Simulation summary

- gas-phase reaction SiH₃N(CH₃)₂ + HBr → SiH₂BrN(CH₃)₂ + H₂: r²SCAN-D4//ωB97X-D3(BJ) (remark: the same calculation in ωB97M-V missed its lab check on activation energies) activation enthalpy at 298 K (from separated reactants, singlet path) 82.0 kJ/mol
- CdS:I (wurtzite, P6₃mc) with I replacing 1.39% of the S atoms (2.8×10²⁰ cm⁻³), non-SOC calculation, ordered array of charge-neutral dopants, undoped r2SCAN+rVV10 cell parameters: LAK on r²SCAN geometries (remark: not checked against measurements) shift on doping of the lowest level into which the valence band edge splits -0.234 eV, spectral weight of the lowest level into which the valence band edge splits 8 %, shift on doping of the second-lowest level into which the valence band edge splits 0.006 eV, spectral weight of the second-lowest level into which the valence band edge splits 91 %
- YAl₃N₄ (Cm), selenium at the nitrogen position, ordered alloy, Wyckoff position 2a, coordinated by 4 Al at an average distance of 2.02 Å: r²SCAN with HSE06 band edges (remark: a further charge may be stable; this method missed its lab check) highest stable charge 1 e, lowest stable charge 0.00 e
- fluorinated bixbyite Y₂O₃(111) with 3.1 F/nm², ligand transfer F* + TiCl4 → Cl* + TiFCl3, which hands Cl to a top Y atom (originally bonded to 3 O and 3 F), 1.94 nm² supercell: RPBE//r²SCAN+rVV10 (remark: r2SCAN+rVV10 missed its lab check on barriers; the ligand ends on another atom; the reagent may bind far more strongly at the surface's O; the saddle covers only part of the step) overall barrier (largest rise from any state to a later one, desorption included) 0.98 eV
- antipolar orthorhombic (Pbca) HfO2 with Y on 6.25% of the cation sites and compensating vacancies on 1.56% of the O sites, clamped to the polar phase's (111) plane at +2% biaxial strain, in its own lowest orientation, one quasi-random Hf30Y2O63 cell: DFT (LDA) (remark: not checked against measurements) energy relative to the polar Pca21 film -7.1 meV per formula unit
- a regular As-As bond near the interface of Al2O3 on As-terminated GaAs(001), 1.5 Å into the GaAs from interface 2, the lower As-terminated (001) face of GaAs against Al2O3, total charge 0, reaction: As-As + H2O → As-OH + H-As: HISS (remark: one path at one site in one model; may include a change elsewhere in the stack; not checked against measurements) energy of the transition state relative to the neutral site alone and H2O in the gas 1.66 eV, energy of the final state relative to the neutral site alone and H2O in the gas -0.02 eV
- Co (cobalt metal) (P6₃/mmc), [1̄21̄0]-oriented step edge on the (101̄0) face, (404̄1) vicinal slab, no reconstruction, step height 1 layer, terrace width 15.8 Å, short first interlayer spacing on the terrace, second-lowest-energy step-edge termination (PBEsol), minimum coordination number 6 at Co: r²SCAN+rVV10 on rescaled PBEsol geometries (remark: this method missed its lab check) step formation energy per period 637 meV, step formation energy per length 258.4 meV/Å
- Zn-doped AlAs (F-43m, 3.4×10²⁰ cm⁻³, 1.56% of Al sites substituted), periodic dopants in charge state q = 0, undoped lattice parameters from r2SCAN: DFT (r2SCAN) (remark: the same calculation in HSE06 missed its lab check) change from spin-orbit coupling in the optical effective mass (undoped host with as many holes in rigid bands) 24 %
- Si2N2O (Cmc21), C on N's site next to O on N's site, charge +1, spin 1/2, about C1 symmetry, nucleus: O with 2 Si at 1.62 Å, 2.82 Å from the atom with the most spin: hybrid DFT (HSE06) principal ¹⁷O hyperfine value (smallest in size) -1.71 MHz, principal ¹⁷O hyperfine value (middle in size) -1.75 MHz, principal ¹⁷O hyperfine value (largest in size) -12.2 MHz, core-polarization part of the isotropic ¹⁷O hyperfine coupling 2.63 MHz
- CuAu-I ordered InGaAs₂, antimony at the gallium position, total spin moment of 0 μB in the +2 charge state and 1 μB in the +1 charge state: DD-r²SCAN (remark: such barriers missed their lab check, and real ones can be far lower) classical capture barrier from the configuration-coordinate curves (electron capture at charge +2) 0.00 eV, Marcus capture barrier (electron capture at charge +2) 0.00 eV, classical capture barrier from the configuration-coordinate curves (hole capture at charge +1) 0.08 eV, Marcus capture barrier (hole capture at charge +1) 0.09 eV
- niobium-doped 2H-MoS₂ (P63/mmc) at a doping level of 5.8×10²⁰ atoms/cm³ (3.12% Mo-site substitution), layered bulk crystal, periodic neutral dopants, pristine r2SCAN+rVV10 cell, no SOC: TASK on r²SCAN+rVV10 geometries (remark: not checked against measurements) Fermi level below the valence band edge (undoped host with as many holes in jellium) 0.334 eV
- interstitial V in amorphous Ru₅₀Zr₅₀, atom relaxed after insertion at the largest voids, unweighted mean over sites: DFT (r2SCAN) (remark: a learned potential made the glass) Bader charge of V (at rest) 0.43 e, Bader volume of V (at rest) 13.6 Å³, magnetic moment of V (at rest) 0.7 μB, distance from V to its nearest atom (at rest) 2.32 Å
- diamond-cubic germanium, defect pair of substitutional indium and substitutional silicon, at the measured lattice, charge -1, C3v symmetry, local vibrational mode: the highest of 2, 2-fold degenerate: DFT (PBEsol) harmonic wavenumber (64-site cell, one k-point) 390 cm-1
- wurtzite gallium mononitride, defect pair of lithium at the gallium position and a nitrogen vacancy, charge 0, spin 1/2, about Cs symmetry, nucleus: Ga with 4 N at 1.93 to 1.99 Å, 5.27 Å from the atom with the most spin, mean of 2 alike: r²SCAN on HSE06 geometries (remark: this charge is never the stable one; rough, as it's sensitive to the k-mesh; the isotropic part lacks core polarization; in a test radical the isotropic part was over 25% off the all-electron value) isotropic ⁶⁹Ga hyperfine coupling a 28.8 MHz, axial ⁶⁹Ga hyperfine coupling b (A∥ = a + 2b) 1.98 MHz
- amorphous In-Ga oxide (In:Ga = 3:1), O atom (bonded to 3 In at 2.14 to 2.28 Å), defect-free, quenched sample 6: HSE06 on r²SCAN geometries (remark: such values missed their lab check; a learned potential made the glass; the sign means little, as η is near 1) quadrupole coupling C_Q of ¹⁷O 3.42 MHz
- vacuum-separated HfO₂ (001) slab containing 6 cation layers and constructed from the monoclinic structure (space group P21/c), 2×1 supercell, non-passivated, 1 Be_Hf and 1 V_O in each 53 Å² cell, dopants placed in the outermost cation layer: PBEsol on r²SCAN+rVV10 geometries (remark: the same calculation in r2SCAN+rVV10 missed its lab check; the doped film is only metastable with the dopants in the middle) segregation energy from the film's middle (negative if favorable) -2.332 eV per Be
- InAl₃As₄ (P4̄3m), silicon at the aluminum position, atomically ordered alloy: DD-RSH-CAM (remark: a less sure level; may be too deep; a charge may not be stable; this method missed its lab check) transition level above valence band (+1/0) 2.06 eV, transition level below conduction band (+1/0) 0.20 eV, transition level above valence band (0/-1) 2.10 eV, transition level below conduction band (0/-1) 0.16 eV
- Cu (copper) (Fm3̄m), (100) cleavage through a layer of substitutional La on Cu sites, Γ_La = 3.92 nm⁻² (1 per 4 primitive 2D cells), cell charge q = 0, cleaved between atomic planes spaced by 1.79 Å: DFT (r2SCAN) rigid separation energy (rigidly separated, far apart) 2.575 J/m²
- β-ZrF₄(100) slab with one ZrF₄ unit added, reaction Zr* + 4 F* + 2 Htfac(g) → ZrF2(tfac)2(g) + 2 HF(g) (tfac = trifluoroacetylacetonate) at the added Zr atom (originally bonded to 6 F), 1.54 nm² supercell: rev-vdW-DF2//r²SCAN+rVV10 (remark: r2SCAN+rVV10 missed its lab check on which materials etch) overall reaction energy per atom removed 1.13 eV
- InGaZnO₄ in the amorphous state, O atom (neighbours Ga at 1.85 Å (which has 4 O), Zn at 1.91 Å (4 O), In at 2.16 Å (5 O); 1.68 Å from the defect) at an O vacancy (charge +2; the missing O was bonded to 1 In, 1 Ga and 2 Zn; nearest metals Zn at 1.9 Å, Ga at 2.0 Å, Zn at 2.4 Å, In at 2.5 Å and Ga at 3.2 Å): r²SCAN ΔSCF (remark: not checked against measurements; a learned potential made the glass; without the cell's charged background, about 0.2 eV higher per unit of positive charge) core-level O 1s binding-energy shift (relative to its element's mean in the defect-free film) 0.20 eV
- Mo(110)/w-Al₀.₆₇Sc₀.₃₃N(0001)/Mo(110) capacitor in short circuit, 8 cation planes thick, ordered alloy with zigzag chains of the rarer cation, bcc Mo strained to fit the film, abrupt single-domain model, with Sc in place of all the outermost cations at its top interface: TASK on r²SCAN+rVV10 geometries (remark: not checked against measurements; carriers spilled into the film in r2SCAN+rVV10, so barriers and fields reflect a pinned band edge, not the interface) difference between the polarities in the two interfaces' mean electron barrier (polarized up minus down) 1.24 eV
- TiN (titanium(III) nitride) (Fm3̄m), rhodium at the nitrogen position, element-rich limits at μi = μi(pure element) or where a vacancy formation energy reaches zero, other compounds neglected: DFT (r2SCAN) (remark: not checked against measurements) solution energy (Ti-rich, Rh from bulk Rh) 3.98 eV, solution energy (N-rich, Rh from bulk Rh) 6.19 eV
- amorphous GaZnO_x (Ga/Zn = 1/1), Zn atom (neighbours O at 1.86, 2.02, 2.16 and 2.18 Å; nearest metal Zn at 2.87 Å; 2.42 Å from the defect) at an O vacancy (charge +2; the missing O was bonded to 1 Ga and 2 Zn; nearest metals Zn at 1.9 Å, Ga at 2.4 Å, Zn at 2.4 Å, Ga at 2.7 Å and Zn at 2.8 Å): LAK on r²SCAN geometries (remark: such values missed their lab check; a learned potential made the glass; the sign means little, as η is near 1) quadrupole coupling C_Q of ⁶⁷Zn 39.5 MHz, field-gradient asymmetry η 0.89
- gaseous ScCl2(OEt), name: dichloro(ethoxo)scandium: binary-encounter-Bethe (BEB) theory on G0W0 levels//ωB97X-D3(BJ) (remark: not checked against measurements) total electron-impact ionization cross section at 100 eV 17.4 Å², total electron-impact ionization cross section at 200 eV 13.8 Å², total electron-impact ionization cross section at 500 eV 8.07 Å², total electron-impact ionization cross section at 1000 eV 4.89 Å²
- amorphous Si3N4 with 4.3 NH2 and 4.3 NH per nm², band of the rock of NH2 bonded to Si (4 modes per cell) at the reacting site after the step N-H* + SiMe3(NMe2) → N-SiMe3* + HNMe2, 1.2 nm² cell: rev-vdW-DF2 (remark: not checked against measurements; one small patch, and a learned potential made the glass; the product may have lower forms) infrared intensity (per cell, field normal to the surface) 1.8 km/mol
- beta-gallium sesquioxide, defect pair of iron at the gallium position and lithium at the gallium position, charge 0, spin 5/2, on the Ga site with 4 O at a mean 1.84 Å and the Ga site with 6 O at a mean 2.00 Å, about C1 symmetry, nucleus: Ga with 6 O at 1.92 to 2.09 Å, 5.61 Å from the atom with the most spin: DD-PBE0 on HSE06 geometries (remark: the isotropic part lacks core polarization) isotropic ⁶⁹Ga hyperfine coupling a -12.3 MHz, axial ⁶⁹Ga hyperfine coupling b (A∥ = a + 2b) -0.18 MHz
- reaction Si2Cl6* → 2 SiCl3* on Si-terminated tetragonal MoSi2(112) precovered with 1.8 C6H6 per nm², supercell area of 1.65 nm²: rev-vdW-DF2 (remark: this method missed its lab check on clean surfaces' barriers; the clean surface's value is doubtful; only an estimate, as no saddle converged; the clean surface's cell may differ in width; further bonds break past the saddle) energy of the transition state less that on the clean surface, both relative to the gas 0.38 eV
- ZB gallium monoarsenide, palladium at the gallium position, total spin moment of 3 μB in the 0 charge state and 2 μB in the -1 charge state: DD-r²SCAN (remark: the spin is unsure; such barriers missed their lab check, and real ones can be far lower) Marcus capture barrier (electron capture at charge 0) 0.70 eV, Marcus capture barrier (hole capture at charge -1) 0.35 eV
- Mo(110) (clean), band of the bend of CH bonded to two C and two Mo (mixed with the bend of CH bonded to two C and Mo; the 2nd highest in wavenumber of 5 such; 2 modes per cell) at the reacting site after the step C5H5* → C5H4* + H* (earlier: Cp is adsorbed alone), 1.1 nm² surface cell: r²SCAN+rVV10 (remark: not checked against measurements; the product may have lower forms) infrared intensity (per cell, field normal to the surface) 0.8 km/mol
- rock-salt lead monosulfide, interstitial boron: r²SCAN+rVV10 with HSE06 band edges (remark: a lower state may be missing; such peaks were too low in GaN; this method missed its lab check on levels) emission peak if radiative (hole capture at charge +1) 0.37 eV
- hydroxylated wurtzite ZnO(10-10), with 3.0 terminal OH, 3.0 bridging OH and 3.0 H2O per nm², reaction O-H* + SiH2Cl2 → O-SiH2Cl* + HCl (first ligand exchange), 1.34 nm² cell: transition-state theory on ωB97M-V//r²SCAN+rVV10 (remark: r2SCAN+rVV10 missed its lab check on barriers; a higher saddle may lie on the way) log10 of the rate of crossing the barrier in s⁻¹ (from the gas at 1 Torr, per free site, 200 °C) 2.8, log10 of the rate of crossing the barrier in s⁻¹ (from the gas at 1 Torr, per free site, 300 °C) 2.5, log10 of the rate of crossing the barrier in s⁻¹ (from the gas at 1 Torr, per free site, 400 °C) 2.4, log10 of the rate constant of crossing the barrier in s⁻¹ (from the adsorbed state, 100 °C) 1.7, log10 of the rate constant of crossing the barrier in s⁻¹ (from the adsorbed state, 200 °C) 4.1, log10 of the rate constant of crossing the barrier in s⁻¹ (from the adsorbed state, 300 °C) 5.7
- an intermediate of the gas-phase ligand exchange MoH(O)2Br + BH3 → MoH2(O)2 + BH2Br, singlet, whose only reacting bonds are the old Mo-Br and the new Mo-H, off the path: ωB97X-D3(BJ) Mo-Br distance (bond that the reaction breaks) 2.43 Å, Mo-Br Mayer bond order (bond that the reaction breaks) 1.03, B-H distance (bond that the reaction breaks) 4.25 Å, B-H Mayer bond order (bond that the reaction breaks) 0.00, Mo-H distance (bond that the reaction forms) 1.66 Å, Mo-H Mayer bond order (bond that the reaction forms) 0.89